compound  symmetry  theory  result
Ti2PtGa  P4/mmm  r2SCAN meta-GGA  3d-projected local density of states at the Fermi level per eV per titanium atom 0.76; 5d-projected local density of states at the Fermi level per eV per platinum atom 0.24; 4s-projected local density of states at the Fermi level per eV per gallium atom 0.015; 4p-projected local density of states at the Fermi level per eV per gallium atom 0.27
CaPd2Ga3  P6/mmm  r2SCAN meta-GGA  interband contribution to ε2 at 3 eV 9.4; interband contribution to ε2 at 5 eV 7.8